First-principles data

Calculations on substitutional nitrogen on the oxygen site paired with substitutional tin on the silicon site in low quartz (silica) (charge 0, spin 1/2, about C1 symmetry, nucleus: O with 2 Si at 1.60 Å, 2.64 Å from the atom with the most spin) with DFT-HSE06 yield a ¹⁷O principal hyperfine coupling constant (smallest in magnitude) of -1.96 MHz, a ¹⁷O principal hyperfine coupling constant (middle by magnitude) of -2.47 MHz, a ¹⁷O principal hyperfine coupling constant (largest in magnitude) of -6.62 MHz and a core spin-polarisation contribution to A$_{iso}$(¹⁷O) of 0.84 MHz.